{"compound": "ilmenite-type magnesium titanium trioxide", "method": "rigid-ion Morse (force field)", "Hill-averaged shear modulus GH [GPa]": 78.90, "Young's modulus (Voigt–Reuss–Hill average) [GPa]": 204.1, "elastic stiffness constant C11 [GPa]": 324.2, "elastic stiffness constant C12 [GPa]": 127.8, "elastic stiffness constant C13 [GPa]": 81.59, "elastic stiffness constant C33 [GPa]": 267.6}
{"compound": "Ba2FeNbO6", "space_group": "P4/mmm", "method": "MACE-MPA-0 (machine-learned potential)", "remark": "not the ground state", "Hill-averaged shear modulus GH [GPa]": 77.55, "Young's modulus (Voigt–Reuss–Hill average) [GPa]": 196.0, "elastic stiffness constant C11 [GPa]": 257.2, "elastic stiffness constant C12 [GPa]": 92.03, "elastic stiffness constant C13 [GPa]": 92.91, "elastic stiffness constant C33 [GPa]": 186.9}
{"compound": "orthorhombic PdPt2Ni", "space_group": "Pmmm", "method": "EAM (force field)", "Hill-averaged shear modulus GH [GPa]": 62.51, "Young's modulus (Voigt–Reuss–Hill average) [GPa]": 173.0, "νH": 0.384, "polycrystalline P-wave velocity [km s⁻¹]": 4.458, "transverse sound velocity vt of the polycrystalline aggregate [km s⁻¹]": 1.936, "Debye temperature ΘD from the average sound velocity [K]": 271.3}
{"compound": "orthorhombic HfMnSi2", "space_group": "Pmn21", "method": "PET-OMat-S (machine-learned potential)", "Hill-averaged shear modulus GH [GPa]": 81.47, "Young's modulus (Voigt–Reuss–Hill average) [GPa]": 206.5}
{"compound": "Li2PbTeO6", "space_group": "R3", "method": "PBE", "Hill-averaged shear modulus GH [GPa]": 64.03, "Young's modulus (Voigt–Reuss–Hill average) [GPa]": 158.6, "elastic stiffness constant C11 [GPa]": 181.8, "elastic stiffness constant C12 [GPa]": 52.91, "elastic stiffness constant C13 [GPa]": 64.06}
{"compound": "monoclinic VNi3GeSi3", "space_group": "Pm", "method": "PET-OMat-S (machine-learned potential)", "Hill-averaged shear modulus GH [GPa]": 51.22, "Young's modulus (Voigt–Reuss–Hill average) [GPa]": 136.8, "νH": 0.336, "polycrystalline P-wave velocity [km s⁻¹]": 5.806, "transverse sound velocity vt of the polycrystalline aggregate [km s⁻¹]": 2.886, "Debye temperature ΘD from the average sound velocity [K]": 410.5}
{"compound": "tetragonal Ba2AlTaO6 (barium aluminum tantalate)", "space_group": "P4/mmm", "method": "PBE", "Hill-averaged shear modulus GH [GPa]": 104.7, "Young's modulus (Voigt–Reuss–Hill average) [GPa]": 256.7, "elastic stiffness constant C11 [GPa]": 309.0, "elastic stiffness constant C12 [GPa]": 99.85, "elastic stiffness constant C13 [GPa]": 99.34}
{"compound": "orthorhombic PbGe7", "space_group": "Amm2", "method": "PBE", "remark": "doubtful", "Hill-averaged shear modulus GH [GPa]": 33.77, "Young's modulus (Voigt–Reuss–Hill average) [GPa]": 83.15, "νH": 0.231, "polycrystalline P-wave velocity [km s⁻¹]": 4.131, "transverse sound velocity vt of the polycrystalline aggregate [km s⁻¹]": 2.443, "Debye temperature ΘD from the average sound velocity [K]": 271.1}
{"compound": "tetragonal In3As2Sb", "space_group": "I-4m2", "method": "PBEsol", "Hill-averaged shear modulus GH [GPa]": 23.38, "Young's modulus (Voigt–Reuss–Hill average) [GPa]": 60.83, "elastic stiffness constant C11 [GPa]": 87.30, "elastic stiffness constant C12 [GPa]": 25.50, "elastic stiffness constant C13 [GPa]": 40.32, "elastic stiffness constant C33 [GPa]": 70.87}
{"compound": "wurtzite Si0.5Ge0.5", "method": "GFN1-xTB (tight binding)", "Hill-averaged shear modulus GH [GPa]": 38.04, "Young's modulus (Voigt–Reuss–Hill average) [GPa]": 97.74, "relative energy vs. the P3m1 polymorph [meV per atom]": 23.59, "νH": 0.285, "theoretical Vickers hardness (Hv, empirical model) [GPa]": 5.744}
{"compound": "rhombohedral YSc2In2N5", "space_group": "R3m", "system": "R3m ordered phase, 12% dissimilar pairs", "method": "PET-OMat-S (machine-learned potential)", "Hill-averaged shear modulus GH [GPa]": 99.44, "Young's modulus (Voigt–Reuss–Hill average) [GPa]": 249.5, "highest Γ-point phonon frequency of the simulation cell [cm⁻¹]": 599.2, "relative energy vs. the R-3m ordering with 0% heteroatomic pairs [meV per atom]": 2.936, "νH": 0.254, "polycrystalline P-wave velocity [km s⁻¹]": 6.960}
{"compound": "tetragonal WCrN", "space_group": "P4/nmm", "method": "MACE-MPA-0 (machine-learned potential)", "Hill-averaged shear modulus GH [GPa]": 73.19, "Young's modulus (Voigt–Reuss–Hill average) [GPa]": 199.0, "elastic stiffness constant C11 [GPa]": 461.2, "elastic stiffness constant C12 [GPa]": 292.9, "elastic stiffness constant C13 [GPa]": 150.9, "elastic stiffness constant C33 [GPa]": 233.3}